| compound | symmetry | system | method | remark | result |
|---|---|---|---|---|---|
| LaHfNbO$_{6}$ (lanthanum hafnium niobium oxide) | P$\bar{3}$1c | (0001) biaxial strain, ε = +1% | r2SCAN-L | - | volume per atom 14.4 Å³/atom |
| Na$_{3}$Ba$_{2}$CaP$_{2}$Bi | Amm2 | - | PBEsol | - | bulk modulus 34 GPa |
| inverse Heusler Co$_{2}$NiGa | - | - | PET-OMat-S (machine-learned potential) | - | lowest optical-branch frequency at the BZ center (negative for an imaginary mode) 173.0 cm^-1 |
| Cd$_{3}$NCl$_{2}$I | Pm | - | vdW-DF3-opt2 | doubtful | reciprocal of the direction-averaged inverse hole effective mass 0.376 m0 |
| Ga$_{5}$Al$_{3}$P$_{8}$ (gallium aluminum phosphide) | R3m | - | r²SCAN | - | reciprocal of the direction-averaged inverse hole effective mass 0.329 m0 |
| Na2HOCl | P21/m | - | PBEsol | - | lowest optical-branch frequency at the BZ center (negative for an imaginary mode) 66.26 cm^-1; average high-frequency dielectric constant 2.516; n$_{∞}$ (orientational average) 1.586 |
| Na2InSbIBr5 | P1 | - | PBEsol | without LO-TO splitting | highest Γ-point phonon frequency 163 cm^-1 |
| ZrPd intermetallic | P4/nmm | - | r²SCAN | - | near-Fermi-level density of states (DOS, window half-width ≈ 0.2 eV) 0.767 states/eV per atom |
| HfZr$_{3}$GeSi | C2 | - | rev-vdW-DF2 | - | near-Fermi-level density of states (DOS, window half-width ≈ 0.4 eV) 0.561 states/eV per atom; mixing enthalpy with respect to I422 Hf$_{4}$GeSi and I422 Zr$_{4}$GeSi -2.032 meV per atom |
| La$_{2}$Co$_{2}$NiPtAs$_{4}$ | C222 | - | r²SCAN | doubtful | ΔE$_{f}$ -0.85 eV atom⁻¹ |
| stannite Cu2ZnSiS4 | I-42m | - | r²SCAN | - | ΔE$_{f}$ -0.69 eV atom⁻¹ |
| Sr$_{2}$AuAs (strontium gold arsenide) | R3m | - | r²SCAN | - | volume per atom 33.2 Å³/atom |